{"formula": "Sc3Pd2Al3Si", "sg": "P-62m", "case": "(10-10) surface, 18.4 Å film", "xc": "r2SCAN+SOC", "specific surface energy [J/m²]": 1.61}
{"formula": "ScRhGaAl4", "sg": "P4/mmm", "xc": "r²SCAN", "unit-cell parameter a [Å]": 4.187, "unit-cell parameter c [Å]": 6.687}
{"formula": "Pd4Pt2Ge3", "sg": "Amm2", "xc": "PBEsol", "E_form [eV/atom]": -0.54}
{"formula": "BaSrNiMoO6", "sg": "F-43m", "xc": "r2SCAN+rVV10", "maximum site-projected spin moment [μ_B]": 1.678}
{"formula": "MnNb2Ge", "sg": "Ama2", "xc": "HSEsol", "remark": "doubtful: a missing or small moment may come from starting with too little spin, or none", "V/N [Å³/atom]": 14.5}
{"formula": "OsRuP4", "sg": "P2/m", "xc": "vdW-DF-cx", "calculated bandgap energy [eV]": 0.60}
{"formula": "Ta5WTiC7", "sg": "R3m", "xc": "SCAN+rVV10", "electronic DOS in a window of about ±0.4 eV centered on the Fermi energy [states/eV per atom]": 0.316}
{"formula": "Mg2Ni3O8", "sg": "C2/m", "case": "rhodium at the nickel position (Rh_Ni) (site 1 of 2), sublattice concentration 1/6", "xc": "HSE06", "calculated maximum bandgap in the neighbourhood of the Fermi energy [eV]": 1.853, "calculated E_gap (HOMO-LUMO) [eV]": 1.853, "total spin moment per cell [μ_B]": 1, "maximum site-projected spin moment [μ_B]": 0.645}
{"formula": "AcOH", "sg": "F-43m", "case": "(110) surface, 4.1 Å film", "xc": "TM", "specific surface energy [J/m²]": 0.78}
{"formula": "ordered HgS0.6Se0.4", "sg": "C2", "case": "(100) surface plane, slab thickness = 9.5 Å", "xc": "HSE06", "electron affinity (EA) [eV]": 4.42}
{"formula": "SrZn3", "sg": "Pmmn", "case": "(100) surface plane, slab thickness = 8.6 Å", "xc": "HISS", "electronic DOS in a window of about ±0.2 eV centered on the Fermi energy [states/eV per atom]": 0.425}
{"formula": "FeAl6Ge2", "sg": "P-62m", "case": "(10-10) surface plane, slab thickness = 17.5 Å", "xc": "v2-sregTM", "electronic DOS in a window of about ±0.2 eV centered on the Fermi energy [states/eV per atom]": 0.259}
{"formula": "Mg2MnCl6", "case": "neutral magnesium on the chlorine site (Mg_Cl) (next to 2 Mg and 1 Mn) in a sheet, calculated in a cell of 27 atoms", "xc": "r²SCAN", "total spin moment per cell [μ_B]": 16, "maximum site-projected spin moment [μ_B]": 4.656}
{"formula": "ZrTi4N2", "sg": "R-3m", "case": "iron at the titanium position (Fe_Ti) (site 2 of 2), sublattice concentration 1/16", "xc": "LDA", "electronic DOS in a window of about ±0.4 eV centered on the Fermi energy [states/eV per atom]": 0.925, "DOS spin polarization near E_F [%]": -3.82, "total spin moment per cell [μ_B]": 1.378, "maximum site-projected spin moment [μ_B]": 1.923}
{"formula": "NaBiHf2O6", "sg": "C2/m", "case": "neutral sodium on the hafnium site (Na_Hf), calculated in a cell of 30 atoms", "xc": "HSE06", "remark": "doubtful", "total spin moment per cell [μ_B]": 0.000, "maximum site-projected spin moment [μ_B]": 0.000}
{"formula": "Mo2GaC", "case": "(10-10) surface slab, thickness ≈ 8 Å, In substituted for the outermost Ga", "xc": "HSE06", "calculated bandgap energy [eV]": 0.00}
{"formula": "sodium copper trifluoride (NaCuF3)", "sg": "Pnma", "case": "(100) surface plane, slab thickness = 5.6 Å", "xc": "r2SCAN+D3(BJ)", "electron affinity (EA) [eV]": 5.40}
{"formula": "MgPb3S2Se2", "sg": "R3m", "case": "(11-20) surface plane, slab thickness = 8.2 Å", "xc": "HSE06", "calculated bandgap energy [eV]": 2.17}
{"formula": "InAl2B3N6", "sg": "Cm", "case": "neutral interstitial boron (B_i), calculated in a cell of 36 atoms", "xc": "MGGAC", "total spin moment per cell [μ_B]": 0.992, "maximum site-projected spin moment [μ_B]": 0.269}
{"formula": "Ag2HgSiSe3Te", "sg": "Cm", "xc": "r²SCAN", "E_form [eV/atom]": -0.27}
{"formula": "Ta4NbV3C8", "sg": "Pmm2", "case": "germanium at the carbon position (Ge_C) (site 4 of 6), sublattice concentration 1/16", "xc": "HSE06", "substitutional energy [eV]": 4.24}
{"formula": "RbLi2InCl6", "sg": "R-3", "case": "neutral interstitial indium (In_i), calculated in a cell of 30 atoms", "xc": "HSE06", "calculated maximum bandgap in the neighbourhood of the Fermi energy [eV]": 2.013, "calculated E_gap (HOMO-LUMO) [eV]": 1.139, "total spin moment per cell [μ_B]": 1, "maximum site-projected spin moment [μ_B]": 0.368}
{"formula": "ordered GeSe0.25Te0.75", "sg": "P2/c", "case": "(110) surface plane, slab thickness = 10.4 Å", "xc": "r²SCAN", "remark": "doubtful: the cells may differ in a second way, such as a distortion that only some of them made, so their differences needn't come from the stated change", "ionization energy [eV]": 4.61}
{"formula": "NbW3C4", "sg": "Fmm2", "xc": "RPA@r2SCAN", "alloy formation enthalpy from the P-6m2 parent compounds WC and NbC [meV per atom]": 15.07}
{"formula": "Cs2ScCl5", "sg": "P4/mmm", "case": "zirconium at the scandium position (Zr_Sc), sublattice concentration 1/4", "xc": "TM", "remark": "doubtful: it includes the strain energy of another functional's geometry", "substitutional energy [eV]": 2.03}
{"formula": "ferric titanate (Fe2TiO5)", "sg": "C2/c", "case": "tantalum at the titanium position (Ta_Ti), sublattice concentration 1/4", "xc": "PBE0-1/3", "calculated maximum bandgap in the neighbourhood of the Fermi energy [eV]": 3.275, "calculated E_gap (HOMO-LUMO) [eV]": 1.865, "total spin moment per cell [μ_B]": 1, "maximum site-projected spin moment [μ_B]": 4.138, "measured": "Fe2TiO5 (Cmcm): band gap = 2.2 eV (n-type)"}
{"formula": "PtNiC6N6", "sg": "Fm-3m", "case": "neutral carbon on the nitrogen site (C_N), calculated in a cell of 28 atoms", "xc": "r²SCAN", "total spin moment per cell [μ_B]": 3, "maximum site-projected spin moment [μ_B]": 1.684}
{"formula": "ScNi2Ge3", "sg": "Fmmm", "case": "platinum at the nickel position (Pt_Ni) (5-fold site), sublattice concentration 1/8", "xc": "LDA", "remark": "doubtful: it includes the strain energy of another functional's geometry", "substitutional energy [eV]": 0.10}
{"formula": "Sc2BiSbTe6", "sg": "Cm", "case": "2D sheet, 2L", "xc": "LDA", "remark": "doubtful", "electron affinity (EA) [eV]": 4.71}
{"formula": "TbAgTe2", "sg": "P-42_1m", "xc": "PBEsol+U", "remark": "not the ground state", "maximum site-projected spin moment [μ_B]": 5.920}
{"formula": "Y4S3O4", "sg": "Amm2", "case": "arsenic at the oxygen position (As_O) (site 2 of 3), sublattice concentration 1/12", "xc": "r²SCAN", "substitutional energy [eV]": 8.56}
{"formula": "Cu4Pd3In3Sn2", "sg": "Cm", "xc": "r²SCAN", "mass density [g/cc]": 8.520, "mean distance to the closest neighbouring atom [Å]": 2.559, "average distance from Pd to its 10 nearest neighbors [Å]": 2.823}